## C16H12B2Mn2O6 (#14)
r2SCAN+rVV10 results
b-axis hole effective mass: 41 mₑ

## NiPaIrO6 (P42nm)
r2SCAN+U results
hole effective mass mh* in the (001) plane: 4.1 mₑ
c-axis hole effective mass: 3.5 mₑ

## CsTlFe2Cl8 (#12)
r2SCAN+U+rVV10 results
mh* at 17° from [101]: 3.4 mₑ
b-axis hole effective mass: 8.7 mₑ
mh* at 12° from [10−1]: 16 mₑ

## BaPbCd2F8 (#119)
r²SCAN results
hole effective mass mh* in the (001) plane: 1.7 mₑ

## Sr2CaBN3 (#123)
r²SCAN results
hole effective mass mh* in the (001) plane: 0.58 mₑ

## Li4MnSbO6 (#5)
r2SCAN+U results
b-axis hole effective mass: 5.7 mₑ
hole effective mass mh* at 14° from the (001) normal: 6.6 mₑ
effective mass of holes at 14° to the a-axis: 23 mₑ

## Ag2CO2Br2 (C2/m)
r2SCAN+rVV10 results
hole effective mass along a: 1.3 mₑ
b-axis hole effective mass: 3.3 mₑ

## Ba2YNbO6 (I4/m)
r²SCAN results
hole effective mass mh* in the (001) plane: 2.9 mₑ
c-axis hole effective mass: 2.1 mₑ